Q: What does PET-OMat-S+D3(BJ) (machine-learned potential) give for K₂ThI₂Br₄ (space group #12) (remark: doubtful: the cell and its end members may not have kept one structure)?
A: The energy of mixing from K2ThI6 and K2ThBr6 in the P-31m structure is 0.195 meV/atom.

Task: estimate the HISS result for HfAu$_2$ (space group P6/mmm) (in the HfCu$_2$ lattice) (remark: without LO-TO splitting).
Answer: highest zone-center phonon 269 cm⁻¹

Task: estimate the SevenNet-0 (machine-learned potential) result for TaIr$_5$ (space group Cmmm).
Answer: formation energy -0.43 eV per atom

Task: estimate the r2SCAN meta-GGA result for In5N2PSb2 (space group Cm).
Answer: formation energy 0.02 eV per atom

Q: What does PET-OMat-S+D3(BJ) (machine-learned potential) give for Li2AcBSe2S2 (space group Fmm2)?
A: The transverse speed of sound in a polycrystal is 2.440 km/s and the elastic Debye temperature is 302.4 K.

Task: estimate the GGA-PBEsol result for RbLiCdS$_2$ (space group I$\bar{4}$m2).
Answer: calculated smallest direct gap 1.956 eV

Task: estimate the HSE06 hybrid DFT result for VNb$_2$Mo$_5$ (space group I4/mmm).
Answer: volume 15.6 Å³ per atom

Task: estimate the DD-r2SCANH result for AtBr$_3$ (space group Cmc2$_1$) (in the AtCl$_3$ lattice).
Answer: calculated band gap 1.44 eV

Task: estimate the SevenNet-l3i5 (machine-learned potential) result for Mg$_2$Cd$_3$Se$_2$Te$_3$ (space group Imm2).
Answer: lowest optical phonon at the zone centre (negative if imaginary) 29.80 cm⁻¹

Q: What does SevenNet-0 (machine-learned potential) give for VMo$_2$ (space group Cmcm) (remark: doubtful: it relaxed to a cell whose proportions differ from the given one's by over 8%; without LO-TO splitting)?
A: The highest zone-center phonon is 214 cm⁻¹.

Task: estimate the HSE06 hybrid DFT result for LaHS$_2$ (space group P2$_1$/m) (-2% strain applied along the [100] axis).
Answer: calculated band gap 3.39 eV

Q: What does r2SCAN meta-GGA give for CaCo$_2$Si$_2$ (space group I4/mmm) (+2.4% equibiaxial strain in (001), other strain components zero)?
A: The mean distance to the nearest neighbour is 2.444 Å, the shortest distance from Si to its first shell of neighbours is 2.279 Å and the longest distance from Si to its first shell of neighbours is 2.279 Å.

Q: What does DFT-LDA give for TaCuAg (space group P4/nmm)?
A: The density of states within about 0.2 eV of the Fermi level is 0.447 states/eV per atom.

Task: estimate the GGA-PBEsol result for BaAg$_2$Al (space group R$\bar{3}$m) (in the BaCu$_2$Al lattice).
Answer: resistivity times mean free path, ρλ (in the basal plane) 10.51 10⁻¹⁶ Ω m² and resistivity times mean free path, ρλ (along c) 29.89 10⁻¹⁶ Ω m²

Q: What does GGA-PBEsol give for TaCrCoPt (space group P2/m)?
A: The calculated band gap is 0.00 eV.

Q: What does HSE06 hybrid DFT give for MgIr$_3$ (space group Imm2) (pressurized to 12 GPa)?
A: The density of states within about 0.2 eV of the Fermi level is 0.330 states/eV per atom and the mean Fermi velocity is 7.522 10⁵ m/s.

Q: What does HSE06 hybrid DFT give for MgCeSn (space group I4/mmm) (+3% biaxial strain in the (100) plane)?
A: The magnetic moment is 0.39 μB per atom.

Q: What does HSE06 hybrid DFT give for Sc3LiAl2 (space group P4/mmm)?
A: The bulk modulus is 57 GPa.

Q: What does r2SCAN meta-GGA give for InPO$_4$ (space group Cmmm) (remark: doubtful: two programs disagree under PBEsol)?
A: The lowest optical phonon at the zone centre (negative if imaginary) is -139.0 cm⁻¹.

Q: What does HSE06 hybrid DFT give for ordered Ba$_{0.25}$Ca$_{0.75}$Te (space group P4/mmm)?
A: The formation energy is -1.84 eV per atom.

Q: What does DFT-LDA give for Hg$_2$AsI$_2$ (space group P$\bar{1}$) (pressurized to 4 GPa)?
A: The volume is 26.0 Å³ per atom.

Q: What does r2SCAN meta-GGA give for SrIn$_2$I$_4$ (space group C2/m) (pressurized to 1 GPa)?
A: The static dielectric constant is 13.3.

Q: What does r2SCAN0 give for Hg$_2$Zn$_3$S$_4$Se (space group R3m)?
A: The calculated band gap is 2.15 eV.

Task: estimate the MACE-MPA-0 (machine-learned potential) result for HfTiSi (space group P4/nmm) (+1.6% strain applied along the [110] axis) (remark: without LO-TO splitting).
Answer: highest zone-center phonon 311 cm⁻¹

Task: estimate the WC result for Nb$_6$PdAu (space group Pm$\bar{3}$).
Answer: density of states within about 0.4 eV of the Fermi level 1.137 states/eV per atom

Task: estimate the DSH result for Sr$_6$S$_5$Se (space group C2/m).
Answer: calculated band gap 4.22 eV

Task: estimate the vdW-DF2 result for CaTaVO$_6$ (space group Cm).
Answer: formation energy -3.17 eV per atom

Task: estimate the MACE-MPA-0 (machine-learned potential) result for Nb$_4$W (space group I4/m) (-0.75% biaxial strain parallel to (001)) (remark: without LO-TO splitting).
Answer: highest zone-center phonon 224 cm⁻¹

Q: What does AM05 give for In3PSb2 (space group Imm2)?
A: The formation energy is -0.11 eV per atom.

Task: estimate the GGA-PBEsol result for Be$_2$Cd$_2$S$_3$Te (space group R3m).
Answer: bulk modulus 65 GPa

Q: What does r2SCAN meta-GGA give for Hf$_3$NbC$_4$ (space group P4/mmm)?
A: The volume is 12.1 Å³ per atom.

Task: estimate the r2SCAN meta-GGA result for Sn$_4$SSe$_2$Te (space group P2/m).
Answer: volume 27.8 Å³ per atom